Formula	Functional	Remark	Result
a single Ti adatom on Ir(111) under 1.5% of biaxial tension	transition-state theory on PBEsol with r2SCAN+rVV10's prefactor	not checked against measurements	hop frequency per pathway in the easiest direction at 25 °C 96000 s⁻¹; hop frequency per pathway in the easiest direction at 100 °C 3.2e+06 s⁻¹; hop frequency per pathway in the easiest direction at 250 °C 1.7e+08 s⁻¹; hop frequency per pathway in the easiest direction at 400 °C 1.6e+09 s⁻¹
isolated Zr adatom on Rh(110)	transition-state theory on PBEsol	the same calculation in r2SCAN+rVV10 missed its lab check on barriers; the adatom is metastable, as it's lower once it enters or rearranges the surface	hop frequency per pathway in the easiest direction at 25 °C 2.3e+08 s⁻¹; hop frequency per pathway in the easiest direction at 100 °C 1.3e+09 s⁻¹; hop frequency per pathway in the easiest direction at 250 °C 9.8e+09 s⁻¹; hop frequency per pathway in the easiest direction at 400 °C 3e+10 s⁻¹
single W atom adsorbed on a pseudomorphic Pt bilayer on Ru(0001)	transition-state theory on r2SCAN+rVV10	not checked against measurements; the adatom is metastable, as it's lower once it enters or rearranges the surface; the added element's arrangement is assumed; the prefactor is assumed, and may be tenfold off	hop frequency per pathway in the easiest direction at 25 °C 1.3e+10 s⁻¹; hop frequency per pathway in the easiest direction at 100 °C 5.5e+10 s⁻¹; hop frequency per pathway in the easiest direction at 250 °C 3.2e+11 s⁻¹
isolated Ni adatom on Hf(0001)	transition-state theory on RPBE with PBEsol's prefactor	the same calculation in r2SCAN+rVV10 missed its lab check on barriers; the slab's magnetism may be an artefact	hop frequency per pathway in the easiest direction at 25 °C 2.3e+08 s⁻¹; hop frequency per pathway in the easiest direction at 100 °C 1.6e+09 s⁻¹; hop frequency per pathway in the easiest direction at 250 °C 1.4e+10 s⁻¹; hop frequency per pathway in the easiest direction at 400 °C 4.5e+10 s⁻¹
single Co adatom on 1 ML pseudomorphic Pd/Cu(111)	transition-state theory on RPBE with r2SCAN+rVV10's prefactor	not checked against measurements; the adatom is metastable, as it's lower once it enters or rearranges the surface; the adatom is partly embedded, or the surface buckles under it; the added element's arrangement is assumed	hop frequency per pathway in the easiest direction at 25 °C 1.9e+10 s⁻¹; hop frequency per pathway in the easiest direction at 100 °C 5e+10 s⁻¹
a single B adatom on Pt(111)	transition-state theory on RPBE with r2SCAN+rVV10's prefactor	the same calculation in r2SCAN+rVV10 missed its lab check on barriers	hop frequency per pathway in the easiest direction at 25 °C 50000 s⁻¹; hop frequency per pathway in the easiest direction at 100 °C 2.4e+06 s⁻¹; hop frequency per pathway in the easiest direction at 250 °C 2e+08 s⁻¹; hop frequency per pathway in the easiest direction at 400 °C 2.3e+09 s⁻¹
a single Na adatom on bare InAs(110)	transition-state theory on rev-vdW-DF2 with r2SCAN+rVV10's prefactor	the same calculation in r2SCAN+rVV10 missed its lab check on barriers; the prefactor is assumed, and may be tenfold off	hop frequency per pathway in the easiest direction at 25 °C 3.7e+08 s⁻¹; hop frequency per pathway in the easiest direction at 100 °C 2.3e+09 s⁻¹; hop frequency per pathway in the easiest direction at 250 °C 1.8e+10 s⁻¹; hop frequency per pathway in the easiest direction at 400 °C 5.6e+10 s⁻¹
single Mg adatom on Si(100)-(2×1), with one OH and one H on each dimer, and every OH on the same side of the row	transition-state theory on PBEsol	the same calculation in r2SCAN+rVV10 missed its lab check on barriers; the adatom is only metastable, as it can react with the surface; the prefactor is assumed, and may be tenfold off	hop frequency per pathway in the easiest direction at 25 °C 290000 s⁻¹; hop frequency per pathway in the easiest direction at 100 °C 1.1e+07 s⁻¹; hop frequency per pathway in the easiest direction at 250 °C 7.2e+08 s⁻¹; hop frequency per pathway in the easiest direction at 400 °C 7.9e+09 s⁻¹